First-principles data

B1 TiO
functional: PBEsol+DMFT
largest lasting moment of a d shell in the paramagnet: 0.288 μB
largest instantaneous moment of a d shell: 1.551 μB
mass enhancement of the quasiparticles: 1.495

intermetallic CrIr4 (#87), (001) surface plane, 5.7 Å thick film
functional: PBEsol+DMFT
largest lasting moment of a d shell in the paramagnet: 3.745 μB
largest instantaneous moment of a d shell: 3.953 μB

intermetallic LaIr3Ni2 (#191)
functional: PBEsol+DMFT
largest lasting moment of a d shell in the paramagnet: 0.086 μB
largest instantaneous moment of a d shell: 1.056 μB

cobalt hafnium fluoride (CoHfF6) (#225), point defect Fe(Co), sublattice concentration 1/4
functional: PBEsol+DMFT
largest lasting moment of a d shell in the paramagnet: 3.899 μB
largest instantaneous moment of a d shell: 3.912 μB